Computed values

amorphous phase of MgSiO₃, one N2 molecule / PBE0-D3(BJ) on r2SCAN+rVV10 geometries (remark: not checked against measurements; a learned potential made the glass; in some cells a lower path may be missing, or the top is approximate, as no saddle converged, or counted from a lower form of the glass, or one of the path's saddles is unconfirmed, so the barrier may be too low) / energy barrier for permeation from the gas phase to the highest saddle point on the most favourable path through the glass, median across 5 simulation cells 3.13 eV / median diffusion barrier over 5 cells (highest point on the lowest-barrier path through the glass, relative to the lowest-energy site) 3.24 eV
amorphous phase of As₂Se₃, one HF molecule, in the limiting constriction of one cell, whose centre lies 1.81 Å from the nearest atom of the undistorted network, shortest contact 2.14 Å for H···Se / r2SCAN on r2SCAN+rVV10 geometries (remark: not checked against measurements; a learned potential made the glass; a lower path may be missing) / permeation energy barrier ΔE_perm (top of the easiest pathway through the glass, with the free gas as zero) 0.38 eV / migration energy E_m (deepest site to the peak of the lowest-barrier path across the glass) 0.74 eV
amorphous MgAl2O4, one Ne atom, at one cell's bottleneck, in a ring of 5 Al, 1 Mg and 6 O atoms, centred 1.8 Å from the nearest atom of the undisturbed glass, closest contact Ne to Mg 2.08 Å / rev-vdW-DF2 on r2SCAN+rVV10 geometries (remark: not checked against measurements; a learned potential made the glass) / permeation energy barrier ΔE_perm (top of the easiest pathway through the glass, with the free gas as zero) 2.33 eV / migration energy E_m (deepest site to the peak of the lowest-barrier path across the glass) 2.21 eV
amorphous CaMgSi2O6, one Ar atom / PBE0-D3(BJ) on r2SCAN+rVV10 geometries (remark: not checked against measurements; a learned potential made the glass; in some cells a lower path may be missing, or the top is approximate, as no saddle converged) / energy barrier for permeation from the gas phase to the highest saddle point on the most favourable path through the glass, median across 5 simulation cells 2.44 eV / median diffusion barrier over 5 cells (highest point on the lowest-barrier path through the glass, relative to the lowest-energy site) 2.57 eV